Task: estimate the LDA result for RhSn₂ (space group Fm-3m).
Answer: mean density of states in a window of roughly ±0.2 eV centred on E_F 0.404 states/eV per atom and ⟨v_F⟩ 8.166 10⁵ m/s

Task: estimate the HSE result for NaIn₃ (space group I4/mmm).
Answer: volume 25.9 Å³ per atom

Q: What does HSE give for ScCu₄Al (space group F-43m)?
A: The lowest optical phonon frequency at Γ (imaginary shown as negative) is 88.17 1/cm.

Q: What does HSE give for NbMoSe₃Te (space group P3m1) (remark: doubtful: it includes the strain energy of another functional's geometry)?
A: The formation enthalpy is -0.72 eV/atom.